Crystal & Symmetry & Theory & Elastic shear modulus [GPa] & Elastic modulus (E) [GPa] & experiment \\
\hline
tetragonal InMgBa & #129 & r2SCAN & 16 & 41 & - \\
tetragonal Al$_{4}$ZnBaSi$_{2}$ & #123 & r2SCAN & 30 & 76 & - \\
cubic BeZn$_{3}$S$_{4}$ & #215 & r2SCAN+rVV10 & 41 & 107 & - \\
hcp Ru & P63/mmc & r2SCAN & 210 & 522 & shear modulus = 172.6 GPa, Young's modulus = 432 GPa (hcp) \\
In1 Os2 Ta1 & Fm-3m & r2SCAN & 136 & 350 & - \\
hexagonal GaBa$_{3}$N$_{3}$ & #176 & r2SCAN+rVV10 & 25 & 64 & - \\
trigonal carborundum & #156 & r2SCAN & 187 & 436 & SiC (6H, P63mc): Young's modulus = 470 GPa (single crystal, 298 K, indentation on basal plane; platelets with minor 4H, indentation elastic recovery); SiC (phase not stated): shear modulus = 168.3 GPa (298 K, sample density 3.128 g/cm3) \\
orthorhombic ZnIrZr & #63 & r2SCAN & 73 & 191 & - \\
La3AgSiSe7 & P63 & r2SCAN+rVV10 & 31 & 78 & - \\
orthorhombic VCuO$_{4}$ & #74 & r2SCAN & 49 & 126 & - \\
monoclinic Cu$_{3}$TlS$_{2}$ & #12 & r2SCAN+rVV10 & 20 & 54 & - \\
Pd5Tl3 & C2/c & r2SCAN & 33 & 90 & - \\
triclinic Sm$_{3}$Sc(HO$_{2}$)(SeO$_{4}$)$_{4}$(OH)$_{3}$·4H$_{2}$O & #1 & r2SCAN+rVV10 & 25 & 65 & - \\
Hf2(O2)(PO4)2 & Cmce & r2SCAN & 76 & 199 & - \\
Er5OsGe3 & P63/mcm & r2SCAN & 40 & 102 & - \\
monoclinic Sc$_{4}$RbS$_{6}$ & #10 & r2SCAN & 26 & 65 & - \\
alpha-strontium metagermanate & - & r2SCAN+rVV10 & 39 & 99 & - \\
Ca3MgTe4 & I4/mmm & r2SCAN & 27 & 67 & - \\
triclinic Ti$_{15}$SiO$_{32}$ & #1 & r2SCAN+U & 67 & 180 & - \\
orthorhombic Ga$_{6}$CoFe & #65 & r2SCAN & 72 & 178 & - \\
tetragonal YSr$_{2}$S$_{3}$ & #139 & PBEsol & 42 & 105 & - \\
triclinic ScBiO$_{4}$ & #2 & r2SCAN+rVV10 & 73 & 188 & - \\
rhombohedral Ge$_{4}$TeSe$_{3}$ & #160 & r2SCAN+rVV10 & 23 & 58 & - \\
rhombohedral Ni$_{3}$MoNbSi & #160 & r2SCAN & 131 & 332 & - \\